DFT results

With r2SCAN, we obtain for the (11-20) surface of RhOs3Te8 in R-3 a surface energy γ of 1.03 J m-2.
With r2SCAN, we obtain for the (001) surface of Sr3Ir8Ge7Si in P4mm a surface energy γ of 0.30 J m-2.
With r2SCAN, we obtain for the hexagonal Mo$_3$N$_2$(20-21) surface in P6$_3$/mmc a surface energy γ of 2.77 J m-2.
With r2SCAN, we obtain for the orthorhombic Ho$_3$Pt(0 2 1) surface in Pnma a surface energy γ of 1.16 J m-2.